crystal, space group, case, method, remark, electron affinity [eV]
ordered TiS1.5Se0.5, "Cm, #8", "ultrathin sheet, 2 layers", PBE+D3(BJ), doubtful, 5.85